Simulation summary

transition-state theory on rev-vdW-DF2//r²SCAN+rVV10 predicts that the reaction Ru(dmbd)(CO)3 → C9H9O3Ru* + H* (by C-H scission; Ru(dmbd)(CO)3 = tricarbonyl(2,3-dimethylbutadiene)ruthenium) at a full inhibitor layer of pyridine (bound by pyridine → pyridine*; 2.5 per nm²) on bare Ru(0001) slab (A = 1.57 nm², P = 10 Pa) (remark: not checked against measurements; with estimated vibrations) has a log10[k(250 °C)/s⁻¹] for the adsorbed precursor state reacting of -7.3. transition-state theory on rev-vdW-DF2//r²SCAN+rVV10 gives the reaction O-H* + Ru(tmm)(CO)3 → O-Ru(CO)3(tmm·H)* (Ru(tmm)(CO)3 = tricarbonyl(trimethylenemethane)ruthenium) at a full inhibitor layer of bis(dimethylamino)dimethylsilane (bound by SiMe2(NMe2)2 + H* → SiC4H12N* + C2H7N; 2.3 per nm²), less one molecule per cell, on hydroxylated monoclinic ZrO2(-111), with 4.5 bridging OH per nm² (1.33 nm² cell, gas at 10 Pa) (remark: not checked against measurements; with estimated vibrations) a log10[k(250 °C)/s⁻¹] for the adsorbed precursor state reacting of 0.3. transition-state theory on optB88-vdW//r²SCAN+rVV10 gives the reaction [C2H3O2]* + Hf(NO3)4 → NO3* + [C2H3O2]Hf(NO3)3 at a full inhibitor layer of acetic acid (bound by AcOH + OH* → C2H3O2* + H2O; 3.4 per nm²), less one molecule per cell, on amorphous SiO2 with 4.1 OH per nm² (1.45 nm² cell, gas at 10 Pa) (remark: not checked against measurements; one patch of a glass that a learned potential made; the slab has a lower form; with estimated vibrations) a log10[k(250 °C)/s⁻¹] for the adsorbed precursor state reacting of -6.1. transition-state theory on rev-vdW-DF2//r²SCAN+rVV10 predicts that the reaction HBpin → B(pin)* + H* (HBpin = pinacolborane) on bare Mo(110) (1.12 nm² cell, gas at 10 Pa) (remark: this method missed its lab check on sticking probabilities) has a log10[k(250 °C)/s⁻¹] for the adsorbed precursor state reacting of 12.9, a decadic logarithm of the reverse reaction rate constant, k in s⁻¹, at 250 °C of 10.3 and a log10 γ (γ = reaction probability per collision) at 250 °C of 0.0. transition-state theory on rev-vdW-DF2//r²SCAN+rVV10 gives the reaction N-H* + HfCp(NMe2)3 → N-Hf(C5H5)(NMe2)2* + HNMe2 (HfCp(NMe2)3 = (cyclopentadienyl)tris(dimethylamido)hafnium) at a full inhibitor layer of benzotriazole (bound by benzotriazole + NH2* → C6H4N3* + NH3; 3.4 per nm²) on amorphous Si₃N₄ film surface with NH₂ and NH site densities of 4.3 and 4.3 nm⁻², respectively (A = 1.16 nm², P = 10 Pa) (remark: not checked against measurements; from a constrained structure, not a true saddle; its edge-sharing tetrahedra may be unusually reactive; one patch of a glass that a learned potential made; the slab has a lower form; with estimated vibrations) a log10[k(250 °C)/s⁻¹] for the adsorbed precursor state reacting of -43.3. transition-state theory on rev-vdW-DF2//r²SCAN+rVV10 gives the reaction MoO2Cl* + H2 → (MoO2Cl·H2)* (with its H-H bond parted) on amorphous WO3 with 4.1 OH per nm² (a model of tungsten's native oxide), carrying the product of O-H* + MoO2Cl2 → O-MoO2Cl* + HCl (1.46 nm² cell, gas at 10 Pa) (remark: not checked against measurements; a spin crossing wasn't calculated; one patch of a glass that a learned potential made; the path was followed in a higher electronic state; the precursor's own reaction is doubtful; with estimated vibrations) a log10[k(250 °C)/s⁻¹] for the adsorbed precursor state reacting of -6.3. transition-state theory on optB88-vdW//r²SCAN+rVV10 gives the reaction [C6H6N]* + Ru(tmm)(CO)3 → [C6H6N]Ru(tmm)(CO)2* + CO (Ru(tmm)(CO)3 = tricarbonyl(trimethylenemethane)ruthenium) at a full inhibitor layer of aniline (bound by aniline + OH* → C6H6N* + H2O; 4.5 per nm²) on amorphous Al₂O₃ surface with an OH density of 7.2 nm⁻² (A = 1.11 nm², P = 10 Pa) (remark: not checked against measurements; from a constrained structure, not a true saddle; one patch of a glass that a learned potential made; the slab has a lower form; with estimated vibrations) a log10[k(250 °C)/s⁻¹] for the adsorbed precursor state reacting of -55.4. transition-state theory on HSE06-D3(BJ)//r²SCAN+rVV10 gives the reaction Ge2H6 → GeH2* + H* + GeH3* (in which further bonds part too) on buckled-dimer p(2×2) phase of the clean Si₀.₅Ge₀.₅ (100) face (A = 1.22 nm², P = 10 Pa) (remark: r2SCAN+rVV10 missed its lab check on sticking probabilities; a lower path may exist; one random arrangement of the alloy; with estimated vibrations) a log10[k(250 °C)/s⁻¹] for the adsorbed precursor state reacting of 5.8. transition-state theory on HSE06-D3(BJ)//r²SCAN+rVV10 predicts that the reaction Si-H* + SiH3Cl → Si-SiH2Cl* + H2 on H–Si(110) (every top-layer Si singly H-terminated) (A = 1.25 nm², P = 10 Pa) (remark: r2SCAN+rVV10 missed its lab check on sticking probabilities; with estimated vibrations) has a log10[k(250 °C)/s⁻¹] for the adsorbed precursor state reacting of -8.1. transition-state theory on rev-vdW-DF2//r²SCAN+rVV10 predicts that the reaction [O]* + HfCp(NMe2)3 → NMe2* + [O]Hf(C5H5)(NMe2)2 (HfCp(NMe2)3 = (cyclopentadienyl)tris(dimethylamido)hafnium) at a full inhibitor layer of butanoic acid (bound by nPrCOOH → C4H7O* + O* + ½ H2; 4.0 per nm²) on bare W(110) slab (A = 1.48 nm², P = 10 Pa) (remark: not checked against measurements; from a constrained structure, not a true saddle; with estimated vibrations) has a log10[k(250 °C)/s⁻¹] for the adsorbed precursor state reacting of -31.4. transition-state theory on optB88-vdW//r²SCAN+rVV10 predicts that the reaction BuSH → SBu* + H* (by S-H scission; BuSH = butanethiol) on aminated m-HfO₂(001) (3.8 μ-NH₂ and 3.8 μ-OH per nm²) (A = 1.06 nm², P = 10 Pa) (remark: r2SCAN+rVV10 missed its lab check on sticking probabilities; the slab has a lower form; with estimated vibrations) has a log10[k(250 °C)/s⁻¹] for the adsorbed precursor state reacting of 9.8. transition-state theory on optB88-vdW//r²SCAN+rVV10 gives the reaction [C4H9S]* + Zr(NMe2)4 → NMe2* + [C4H9S]Zr(NMe2)3 (Zr(NMe2)4 = tetrakis(dimethylamido)zirconium) at a full inhibitor layer of butanethiol (bound by BuSH → C4H9S* + ½ H2; 5.6 per nm²) on bare TiN(100) (1.78 nm² cell, gas at 10 Pa) (remark: not checked against measurements; from a constrained structure, not a true saddle; the reference layer relaxed to a lower form; with estimated vibrations) a log10[k(250 °C)/s⁻¹] for the adsorbed precursor state reacting of -54.8. transition-state theory on rev-vdW-DF2//r²SCAN+rVV10 predicts that the reaction [C5H9O2]* + Hf(NMe2)4 → NMe2* + [C5H9O2]Hf(NMe2)3* (Hf(NMe2)4 = tetrakis(dimethylamido)hafnium) at a full inhibitor layer of pivalic acid (bound by tBuCOOH → C5H9O2* + ½ H2; 3.4 per nm²), less one molecule per cell, on bare Cu(111) slab (A = 1.48 nm², P = 10 Pa) (remark: not checked against measurements; an unconfirmed saddle; with estimated vibrations) has a log10[k(250 °C)/s⁻¹] for the adsorbed precursor state reacting of -0.2.